First-principles data

Cu2Sc [No. 139] by DFT-PBE -> lattice constant a 3.310 Å, lattice constant c 8.375 Å